Simulation summary

Formula, Space group, Case, Functional, Result
Ni3GeSi2, -, "(001)-cut slab, film thickness ca. 8 Å, Miller indices {101} in the underlying tetragonal lattice, Pd substitution at the outermost Ni positions", PBEsol, density of states within about 0.2 eV of the Fermi level 0.450 states/eV per atom
PtAgBi6, "R-3, #148", -, PBEsol, density of states within about 0.2 eV of the Fermi level 0.465 states/eV per atom; shear modulus (Hill average) 17.12 GPa; Young's modulus (Hill average) 46.94 GPa; elastic constant C11 92.69 GPa; elastic constant C12 59.19 GPa; elastic constant C13 50.42 GPa
CuSn2, -, "(001)-cut slab, t ≈ 12 Å, outermost Sn atoms replaced with In", HSE06, density of states within about 0.2 eV of the Fermi level 0.426 states/eV per atom
Ta2Al3, "Fdd2, #43", "(100)-oriented surface, 4.6 Å thick film", HSE06, density of states within about 0.2 eV of the Fermi level 0.382 states/eV per atom